Simulation summary

An interstitial nitrogen atom (N_i) in monoclinic As2Se3 was studied in DD-RSH-CAM + a hydrogenic model with r2SCAN's band mass (remark: a lower state may be missing; this method missed its lab check), where its E(-/0) - E_VBM equals 0.08 eV and its E_CBM - E(-/0) equals 2.11 eV.
Within optB88-vdW//r2SCAN+rVV10, the reaction O-H* + Ru(EtCp)(NC4H4) → O-Ru(NC4H4)* + EtCpH (Ru(EtCp)(NC4H4) = (ethylcyclopentadienyl)(pyrrolyl)ruthenium) on methylated amorphous SiO2 (a model of SiOCH), with 2.8 Si-CH3 and 1.4 OH per nm² (1.45 nm² cell) (remark: r2SCAN+rVV10 missed its lab check on barriers; a lower path may exist; one patch of a glass that a learned potential made; the slab may have a lower form) is found to have an activation energy Ea referenced to the adsorbed state of 2.27 eV and a saddle-point energy relative to the isolated reactants of 0.99 eV.
Within scalar-relativistic r2SCAN, an isolated pair of neutral Co and Pb atoms (lowest electronic state found, the interaction energy over the bare nuclei's repulsion) (remark: not checked against measurements; r2SCAN's free Co atom has a configuration that isn't the lowest in CCSD(T); lacks spin-orbit coupling, which matters here) is found to have a screening function χ at an internuclear separation of 1 Å of 0.00594, a screening function χ at an internuclear separation of 1.1 Å of 0.00419, a screening function χ at an internuclear separation of 1.2 Å of 0.00294, a screening function χ at an internuclear separation of 1.3 Å of 0.00204, a screening function χ at an internuclear separation of 1.4 Å of 0.00140 and a screening function χ at an internuclear separation of 1.5 Å of 0.000944.
B2/RhAl(110) with mixed Al/Rh termination was studied in optB88-vdW//rev-vdW-DF2 (remark: the same calculation in rev-vdW-DF2 missed its lab check), where its reaction energy of formation from gaseous BH3 and gaseous H2 equals -0.38 eV.
Within r²SCAN, polar orthorhombic (Pca21) ZrO2 with Mg on 9.38% of the cation sites and compensating vacancies on 4.69% of the O sites (stress-free, one quasi-random Zr29Mg3O61 cell) (remark: not checked against measurements; a more distorted form of the stress-free polar phase is lower) is found to have an ε∞ (mean) of 4.80.
Within HSE06-D3(BJ)//r2SCAN+rVV10, the etch step *ZrF5 + HCl(g) → *ZrF5-Cl + H (on 1 O) (HCl splitting its H-Cl bond) on fluorinated monoclinic ZrO2(-111), with 18.0 F per nm² (1.33 nm² cell) (remark: not checked against measurements; a lower path may exist; a surface atom is also pulled from its site; other bonds change too; the product isn't quite the equation's; the surface is metastable, as it has a lower form) is found to have an Ea,rev of 0.36 eV.
An O atom (bonded to 2 Ga and 1 Zn at 1.82 to 1.98 Å) (the higher in coupling of 2 such) in a-Ga-Zn-O (cation ratio Ga:Zn = 1:2) (defect-free, quenched sample 1) was studied in r2SCAN with semicore states (remark: such values missed their lab check; a learned potential made the glass), where its ¹⁷O quadrupolar coupling constant C_Q equals 6.07 MHz.
polar Pca2₁ Hf0.5Zr0.5O2 containing Y on 12.5% of cation sites together with compensating O-site vacancies on 3.12% of O sites ((111) film at +2% biaxial strain, one quasi-random Hf14Zr14Y4O62 cell, single domain, axis 1 the long one and 3 along the polarization as counted from fluorite) was studied in PBEsol (remark: not checked against measurements; the polar phase is strongly distorted), where its stiffness matrix element C44 equals 63 GPa, its stiffness matrix element C55 equals 47 GPa and its stiffness matrix element C66 equals 68 GPa.
AlN (#186) (wurtzite structure, in shear on (10-10) along [-12-10], other stresses relaxed) was studied in r²SCAN (remark: this method missed its lab check), where its ideal shear strength τ_max (first peak of true stress vs. strain) equals 19.9 GPa and its theoretical shear strength normalised by the shear modulus equals 0.146.
Within r²SCAN, an O atom (bonded to 1 In and 2 Ga; 3.53 Å from the defect) at an O vacancy (charge +2; the missing O was bonded to 2 In, 1 Ga and 1 Zn; nearest metals Zn at 2.5 Å, In at 2.8 Å, Ga at 2.8 Å, In at 3.3 Å and In at 3.5 Å) in amorphous In-Ga-Zn-O (In:Ga:Zn = 3:2:1) (remark: not checked against measurements; a learned potential made the glass; includes a lasting rearrangement of the glass; without the cell's charged background, about 0.2 eV higher per unit of positive charge; with the core hole its sign may differ) is found to have an initial-state oxygen 1s core-electron binding energy minus its mean value in the film without defects of 0.17 eV and a ΔEB(O 1s, initial state) with respect to the same site in the defect-free cell of 0.11 eV.
the cleavage of the Ge–Si bond by aqueous OH⁻ in the GeH2(SiH3)-SiH3 cluster model of SiGe (3 further explicit waters, etchant at 1 mol/L, direct path with no adduct) was studied in ωB97M-V/SMD//B3LYP-D4 (remark: this method missed its lab check), where its reactant complex (RC) electronic energy relative to infinitely separated reactants equals -22.3 kJ/mol, its relative electronic energy of the bond-cleaved intermediate with a new group on the central atom (separated reactants as zero) equals 50.9 kJ/mol, its TS2 electronic energy (H transfer, vs. free reactants) equals 73.5 kJ/mol and its electronic energy of the post-reactive complex measured from the reactants at infinite separation equals -19.7 kJ/mol.
Within HSE06 at r2SCAN's lattice, a vacancy–hydrogen defect pair (V_Ga–H_i) in InGaZnO4 (#10) (Ga and Zn ordered in rows, charge -2, Cs symmetry) is found to have a d(H–O) at the defect of 0.978 Å and a H···O distance from the defect H atom to the nearest acceptor it points toward of 2.096 Å.
the bcc Mo(110) / Si-terminated fluorite NiSi2(111) junction (listed from the bottom up, matched at 15:8 surface cells, strained by up to 1.7%, each crystal's close-packed rows turned from the last one's by 5°) was studied in RPBE (remark: the same calculation in r2SCAN missed its lab check; an idealized interface), where its adhesion work of NiSi2 atop Mo equals 2.70 J/m2.
Within r²SCAN, 90° Shockley partial dislocation with an Cu interstitial in Si (#227) (Burgers vector 1/6⟨112⟩, line along ⟨110⟩, glide plane (111), core structure: glide set, with the double-period reconstruction, one defect per 15.4 Å of line) (remark: this method missed its lab check) is found to have a dislocation binding energy of the defect with charge +1, positive if attractive of 0.39 eV.
A chlorine atom occupying an arsenic lattice site (ClAs) in zinc-blende BAs (neutral, 2 unpaired electrons, 1e20 defects/cm³, 300 K, relaxation-time approximation) was studied in PBEsol (partly with r2SCAN force constants) + T-matrix and Boltzmann transport (remark: the same calculation in r2SCAN missed its lab check; leaves out scattering by the defect's spin or reorientation; from a small supercell, whose images affect the defect strongly), where its upper cutoff frequency for 50% of the cumulative phonon thermal conductivity equals 2.5 THz and its phonon MFP at 50% thermal conductivity accumulation equals 250 nm.
the asymmetric 48.9° grain boundary (1 -4 0)/(-10 -2 7) (Σ51) in CsCl-type OsAl was studied in RPBE (remark: not checked against measurements; a lower structure may exist), where its excess energy of the grain boundary per unit area equals 1.36 J/m2.